Within CHGNet 0.3.0 (machine-learned potential), a freestanding sheet of WTe2 is found to have an average in-plane Young's modulus of the sheet of 37.86 N/m. A sheet of HfSSe was studied in SevenNet-0 (machine-learned potential), where its average in-plane Young's modulus of the sheet equals 53.79 N/m. Within DFT (PBEsol), a freestanding sheet of Ge4NBr4Cl is found to have an average in-plane Young's modulus of the sheet of 9.31 N/m. Within DFT (PBEsol), a sheet of Si is found to have an average in-plane Young's modulus of the sheet of 70.27 N/m. A freestanding sheet of CdCl2 was studied in DFT (PBE), where its average in-plane Young's modulus of the sheet equals 23.97 N/m. A freestanding sheet of GaTe was studied in DFT-LDA, where its average in-plane Young's modulus of the sheet equals 61.79 N/m. A freestanding sheet of GaS was studied in DFT (PBE), where its average in-plane Young's modulus of the sheet equals 76.51 N/m. A freestanding sheet of Pb2NBr was studied in DFT (PBEsol), where its average in-plane Young's modulus of the sheet equals 41.37 N/m. A sheet of SnSe2 was studied in SevenNet-0 (machine-learned potential), where its average in-plane Young's modulus of the sheet equals 33.60 N/m. Within Stillinger-Weber (force field), a freestanding sheet of MoTe2 is found to have an average in-plane Young's modulus of the sheet of 80.32 N/m. A freestanding sheet of P was studied in DFT (PBEsol), where its average in-plane Young's modulus of the sheet equals 54.83 N/m. Within r2SCAN meta-GGA, a freestanding sheet of Sb is found to have an average in-plane Young's modulus of the sheet of 35.84 N/m. A freestanding sheet of BN was studied in DFT (PBEsol), where its average in-plane Young's modulus of the sheet equals 276.5 N/m. Within DFT (PBE), a freestanding sheet of BAs is found to have an average in-plane Young's modulus of the sheet of 116.6 N/m. Within revPBE+D3(BJ), a freestanding sheet of InSe is found to have an average in-plane Young's modulus of the sheet of 22.64 N/m. Within DFT (PBE), a freestanding sheet of GeSe is found to have an average in-plane Young's modulus of the sheet of 31.47 N/m. Within Stillinger-Weber (force field), a sheet of WSe2 is found to have an average in-plane Young's modulus of the sheet of 125.8 N/m. A freestanding sheet of ordered Sn0.5Ge0.5S was studied in PET-OMAD-S (machine-learned potential), where its average in-plane Young's modulus of the sheet equals 29.69 N/m. Within MACE-MPA-0 (machine-learned potential), a sheet of HfTeSe is found to have an average in-plane Young's modulus of the sheet of 50.95 N/m. Within r2SCAN meta-GGA, a sheet of TiSTe is found to have an average in-plane Young's modulus of the sheet of 59.72 N/m. Within SevenNet-0 (machine-learned potential), a freestanding sheet of VOBr is found to have an average in-plane Young's modulus of the sheet of 85.24 N/m. A sheet of ScTeI was studied in PET-OMat-S (machine-learned potential), where its average in-plane Young's modulus of the sheet equals 32.62 N/m. Within DFT-LDA, a freestanding sheet of C is found to have an average in-plane Young's modulus of the sheet of 337.7 N/m. Within MACE-MPA-0 (machine-learned potential), a sheet of BiSbSe3 is found to have an average in-plane Young's modulus of the sheet of 45.05 N/m.